Computed values

CsNaCdS2 (space group No. 119), neutral missing S atom (VS) / HSE06 hybrid DFT / change in total cell magnetization due to one vacancy 0.00 Bohr magnetons
Y16Rh15Sn (space group Fm-3m), (110) surface / r2SCAN meta-GGA / surface energy per unit area 1.28 J m-2
La2SnSb (space group No. 63), (1 1 1) surface / r2SCAN meta-GGA / surface energy per unit area 0.63 J m-2
Ga2Se5 (space group C2/m) / optB86b-vdW / ΔH_f -0.39 eV/atom
IrCu3 (space group No. 62) / r2SCAN meta-GGA / density ρ 12.87 g/cm³ / energy above the lowest-energy combination of other phases 32 meV/atom / cohesive energy 4.67 eV/atom / DOS at the Fermi level 0.41 per eV per atom
Mg3CdS4 (space group No. 31), (1 1 0) surface / r2SCAN meta-GGA / surface energy per unit area 0.59 J m-2
ScZr2Bi (space group Cmcm) / r²SCAN+rVV10, for its lowest face / γ_s 0.92 J m-2 / Φ 3.00 eV
Cs2HfO3 (space group No. 63), neutral missing O atom (VO) / r2SCAN meta-GGA / change in total cell magnetization due to one vacancy 0.00 Bohr magnetons